Within LDA, CoIn4 (I4/mmm, no. 139) is found to have a N(E) within ~0.4 eV of EF of 0.769 states/eV per atom and a max. Γ phonon freq. (computed cell) of 216.8 cm^-1. Within r²SCAN, Bi2ZrO5 (Cmc21, no. 36) is found to have a lowest q = 0 optical phonon frequency ν_opt (minus sign if imaginary) of 49.57 cm^-1, an average high-frequency dielectric constant of 4.784 and a polarization-averaged long-wavelength refractive index of 2.187. Within rev-vdW-DF2, ScNbMn2 (P4/mmm, no. 123) is found to have a net magnetization of 0.33 Bohr magnetons per atom. Within HSE06+D3(BJ), LuFClI (R3m) (remark: doubtful) is found to have a hole effective mass (harmonic mean over directions) of 0.572 mₑ.